Simulation summary

Sn2Au3Mg8 (010) surface (Cmmm, #65), 6.8 Å thick | HSE06 (remark: doubtful: it includes the strain energy of another functional's geometry) | surface energy per unit area: 0.81 J/m²
VScO4 (010) surface (P2/c, #13), 15.6 Å thick | PET-OMat-S (machine-learned potential) | surface energy per unit area: 0.49 J/m²
SnPbSSe (010) surface (Cm, #8), 12.6 Å thick | r2SCAN | surface energy per unit area: 0.14 J/m²
NiPt (P3m1), (11-20) surface, 4.0 Å film | PET-OMat-S (machine-learned potential) | surface energy per unit area: 2.10 J/m²
BiSc2S (11-20) surface (R-3m, #166), 5.7 Å thick | r2SCAN+SOC | surface energy per unit area: 0.91 J/m²
GaBNP (11-20) surface (P3m1, #156), 7.9 Å thick | LDA (remark: doubtful: it includes the strain energy of another functional's geometry) | surface energy per unit area: 1.28 J/m²
Al4NiSc (110) surface (P21/m, #11), 7.6 Å thick | MACE-MPA-0 (machine-learned potential) | surface energy per unit area: 1.53 J/m²
In4HgAs4Se (11-20) surface (R3m, #160), 8.6 Å thick | HISS (remark: doubtful: it includes the strain energy of another functional's geometry) | surface energy per unit area: 0.51 J/m²
Mo10Ta (100) surface (C2/m, #12), 5.6 Å thick | r2SCAN | surface energy per unit area: 3.52 J/m²
Bi2SnAu (100) surface (Pmmn, #59), 7.8 Å thick | optB88-vdW (remark: doubtful: it includes the strain energy of another functional's geometry) | surface energy per unit area: 0.52 J/m²
CuGdO3 (100) surface (Pnma, #62), 9.4 Å thick | r2SCAN | surface energy per unit area: 1.13 J/m²
CuRuYLa (110) surface (F-43m, #216), 9.8 Å thick | r2SCAN | surface energy per unit area: 0.95 J/m²
IrTiGe (11-20) surface (P-6m2, #187), 8.5 Å thick | HSEsol (remark: doubtful: it includes the strain energy of another functional's geometry) | surface energy per unit area: 2.45 J/m²
NiYGe2 (100) surface (Cmcm, #63), 4.0 Å thick | LDA (remark: doubtful: it includes the strain energy of another functional's geometry) | surface energy per unit area: 1.47 J/m²
double perovskite NiMnLa2O6 (010) surface (P21/c, #14), 10.8 Å thick | BEEF-vdW (remark: doubtful: it includes the strain energy of another functional's geometry) | surface energy per unit area: 1.19 J/m²
SrBaSi (100) surface (Pnma, #62), 16.8 Å thick | r2SCAN | surface energy per unit area: 0.54 J/m²
GaAl2C (P63/mmc), (10-10) surface, 7.9 Å film | MACE-MPA-0 (machine-learned potential) | surface energy per unit area: 1.14 J/m²
BiCuSF2 (100) surface (Cmcm, #63), 3.8 Å thick | HSEsol (remark: doubtful: it includes the strain energy of another functional's geometry) | surface energy per unit area: 0.19 J/m²
Ni3Sn-type AlLa3 (0001) surface, 13.4 Å thick | r2SCAN | surface energy per unit area: 0.85 J/m²
CsLi2Sb (Pmmn), (100) surface, 4.8 Å film | PET-MAD-S 1.6 (machine-learned potential) | surface energy per unit area: 0.39 J/m²
LiSrBi (P4/nmm), (100) surface, 12.0 Å film | PBEsol+D3 (remark: doubtful: it includes the strain energy of another functional's geometry) | surface energy per unit area: 0.91 J/m²
TaTlSe3 (001) surface (Pnma, #62), 7.4 Å thick | HISS (remark: doubtful: it includes the strain energy of another functional's geometry) | surface energy per unit area: 0.09 J/m²
Ir6TiMg5 (001) surface (Immm, #71), 6.5 Å thick | HISS (remark: doubtful: it includes the strain energy of another functional's geometry) | surface energy per unit area: 2.04 J/m²
Ti6PtTe2 (P-62m), (10-10) surface, 18.7 Å film | r2SCAN+SOC (remark: doubtful: it includes the strain energy of another functional's geometry) | surface energy per unit area: 1.33 J/m²